{"compound": "X2 phase yttrium orthosilicate", "system": "+2% (001) biaxial strain, out-of-plane dimension fixed", "method": "PBEsol", "E_strain [meV per atom]": 7.758, "average in-plane stress (σ_xx + σ_yy)/2 (tensile > 0) [GPa]": 5.024}
{"compound": "Sr4CrFeO6", "space_group": "C2/m", "system": "+1.6% uniaxial strain along [001]", "method": "vdW-DF2", "remark": "doubtful", "E_strain [meV per atom]": 0.280, "uniaxial stress (tension positive) [GPa]": 0.936}
{"compound": "Al₂FeLa₃O₉", "space_group": "Cmmm", "system": "uniaxial strain ∥ [010]: +1.6%", "method": "PBEsol", "remark": "doubtful", "E_strain [meV per atom]": 2.620, "uniaxial stress (tension positive) [GPa]": 4.776}
{"compound": "CuIrMoW", "space_group": "Pmm2", "system": "uniaxial strain ∥ [010]: -1%", "method": "PET-OMat-S (machine-learned potential)", "E_strain [meV per atom]": 1.528, "uniaxial stress (tension positive) [GPa]": -3.487}
{"compound": "SnSi2O6", "space_group": "C222", "system": "+1.2% biaxial strain in the (001) plane", "method": "r²SCAN", "E_strain [meV per atom]": 1.224, "average in-plane stress (σ_xx + σ_yy)/2 (tensile > 0) [GPa]": 1.156}
{"compound": "cubic titanium disulfide", "system": "-1% equibiaxial strain in (110)", "method": "LDA", "E_strain [meV per atom]": 1.492, "average in-plane stress (σ_xx + σ_yy)/2 (tensile > 0) [GPa]": -1.333}
{"compound": "CdCu₂GeSe₂Te₂", "space_group": "C2", "system": "-1.6% equibiaxial strain in (010)", "method": "r²SCAN", "E_strain [meV per atom]": 2.861, "average in-plane stress (σ_xx + σ_yy)/2 (tensile > 0) [GPa]": -1.060}
{"compound": "ordered In₀.₄Ga₀.₆P₀.₈As₀.₂", "space_group": "Cm", "system": "uniaxial strain ∥ [100]: -2%", "method": "PBEsol", "E_strain [meV per atom]": 3.648, "uniaxial stress (tension positive) [GPa]": -2.515}
{"compound": "Hg₅MgS₂Te₄", "space_group": "P3m1", "system": "-1.2% equibiaxial strain in (0001)", "method": "PBEsol+D3", "E_strain [meV per atom]": 2.388, "average in-plane stress (σ_xx + σ_yy)/2 (tensile > 0) [GPa]": -1.105}
{"compound": "ReO3-type scandium fluoride", "system": "uniaxial strain ∥ [110]: -3%", "method": "LDA", "E_strain [meV per atom]": 3.094, "uniaxial stress (tension positive) [GPa]": -1.907}
{"compound": "A15 SnV₃", "space_group": "Pm3̄n", "system": "-1.5% (111) biaxial strain, out-of-plane dimension fixed", "method": "CHGNet 0.3.0 (machine-learned potential)", "E_strain [meV per atom]": 5.995, "average in-plane stress (σ_xx + σ_yy)/2 (tensile > 0) [GPa]": -4.825}
{"compound": "SrMgAg2In2", "space_group": "P-3m1", "system": "-0.5% biaxial strain in the (0001) plane", "method": "HSE12s", "remark": "doubtful", "E_strain [meV per atom]": 0.501}
{"compound": "orthorhombic calcium zirconate", "system": "+2.4% equibiaxial strain in (010)", "method": "r²SCAN", "E_strain [meV per atom]": 15.34, "average in-plane stress (σ_xx + σ_yy)/2 (tensile > 0) [GPa]": 7.918}
{"compound": "Ge₂In₄La₃", "space_group": "C2/m", "system": "+1.5% equibiaxial strain in (001)", "method": "PET-OMAD-S (machine-learned potential)", "E_strain [meV per atom]": 4.828, "average in-plane stress (σ_xx + σ_yy)/2 (tensile > 0) [GPa]": 1.801}
{"compound": "MoNb₃Ru₂", "space_group": "P4/mmm", "system": "uniaxial strain ∥ [001]: +0.75%", "method": "r²SCAN", "E_strain [meV per atom]": 0.644, "uniaxial stress (tension positive) [GPa]": 2.218}
{"compound": "MoRu₄Ti₅", "space_group": "P4/mmm", "system": "+4.5% shear deformation between [001] and [110]", "method": "MACE-MPA-0 (machine-learned potential)", "E_strain [meV per atom]": 6.415, "shear stress [GPa]": 3.116}
{"compound": "Mo₅Ta₂", "space_group": "R3̄m", "system": "-2% equibiaxial strain in (101̄0)", "method": "EAM (force field)", "E_strain [meV per atom]": 16.46, "average in-plane stress (σ_xx + σ_yy)/2 (tensile > 0) [GPa]": -8.243}
{"compound": "MnSO₄ (manganese sulfate)", "space_group": "Cmcm", "system": "-2.4% equibiaxial strain in (001)", "method": "PET-OMat-S (machine-learned potential)", "E_strain [meV per atom]": 6.122, "average in-plane stress (σ_xx + σ_yy)/2 (tensile > 0) [GPa]": -3.220}
{"compound": "Mo₅Ti₃", "space_group": "P4/mmm", "system": "+1.2% equibiaxial strain in (110)", "method": "PET-OMat-S (machine-learned potential)", "E_strain [meV per atom]": 2.392, "average in-plane stress (σ_xx + σ_yy)/2 (tensile > 0) [GPa]": 2.052}
{"compound": "Ca4Bi4O8IBr3", "space_group": "Cm", "system": "-1% biaxial strain in the (010) plane", "method": "MACE-MPA-0 (machine-learned potential)", "E_strain [meV per atom]": 1.335, "average in-plane stress (σ_xx + σ_yy)/2 (tensile > 0) [GPa]": -1.014}
{"compound": "Pd2NiSn4", "space_group": "R-3m", "system": "+1.5% uniaxial strain along [1-100]", "method": "PET-OMat-S (machine-learned potential)", "E_strain [meV per atom]": 0.659, "uniaxial stress (tension positive) [GPa]": 0.666}
{"compound": "Ba₅Ga₅Sn", "space_group": "P6̄m2", "system": "+3.6% equibiaxial strain in (0001)", "method": "HSE06", "remark": "doubtful", "E_strain [meV per atom]": 9.861}
{"compound": "rock salt rubidium fluoride", "space_group": "Fm3̄m", "system": "uniaxial strain ∥ [110]: -2%", "method": "PET-OMat-S+D3(BJ) (machine-learned potential)", "E_strain [meV per atom]": 0.952, "uniaxial stress (tension positive) [GPa]": -0.651}
{"compound": "GaMnNi₆", "space_group": "P4/mmm", "system": "uniaxial strain ∥ [001]: -0.8%", "method": "SevenNet-0 (machine-learned potential)", "E_strain [meV per atom]": 0.162, "uniaxial stress (tension positive) [GPa]": -0.558}
{"compound": "LiS₃Ta", "space_group": "Pnma", "system": "+3% equibiaxial strain in (010)", "method": "PET-OMAD-S (machine-learned potential)", "remark": "doubtful: the cell's symmetry or starting geometry may have kept it from a lower structure", "E_strain [meV per atom]": 24.54, "average in-plane stress (σ_xx + σ_yy)/2 (tensile > 0) [GPa]": -0.559}
{"compound": "TeAs2", "space_group": "P-3m1", "system": "+0.75% uniaxial strain along [1-100]", "method": "MACE-MPA-0+D3(BJ) (machine-learned potential)", "E_strain [meV per atom]": 0.217, "uniaxial stress (tension positive) [GPa]": 0.380}
{"compound": "CoFe₂Ni₅", "space_group": "Pmmm", "system": "uniaxial strain ∥ [001]: -1.2%", "method": "MEAM (force field)", "E_strain [meV per atom]": 0.953, "uniaxial stress (tension positive) [GPa]": -2.245}
{"compound": "Y₂Zn₁₇", "space_group": "R3̄m", "system": "+2.4% equibiaxial strain in (0001)", "method": "MACE-MPA-0 (machine-learned potential)", "E_strain [meV per atom]": 8.677, "average in-plane stress (σ_xx + σ_yy)/2 (tensile > 0) [GPa]": 3.423}
{"compound": "Au₅Mo", "space_group": "P2/m", "system": "+1.6% equibiaxial strain in (001)", "method": "SevenNet-l3i5 (machine-learned potential)", "E_strain [meV per atom]": 1.013, "average in-plane stress (σ_xx + σ_yy)/2 (tensile > 0) [GPa]": 0.494}
{"compound": "AgAlO2", "space_group": "Pna21", "system": "-0.5% biaxial strain in the (001) plane", "method": "PET-MAD-S 1.6+D3(BJ) (machine-learned potential)", "E_strain [meV per atom]": 0.246, "average in-plane stress (σ_xx + σ_yy)/2 (tensile > 0) [GPa]": -0.578}
{"compound": "CaMnP₂W", "space_group": "I4̄m2", "system": "uniaxial strain ∥ [100]: +1%", "method": "r²SCAN", "remark": "doubtful", "E_strain [meV per atom]": 0.354, "uniaxial stress (tension positive) [GPa]": 0.672}
{"compound": "GeSeTi", "space_group": "P4/nmm", "system": "uniaxial strain ∥ [100]: -0.5%", "method": "PBEsol", "E_strain [meV per atom]": 0.341, "uniaxial stress (tension positive) [GPa]": -0.963}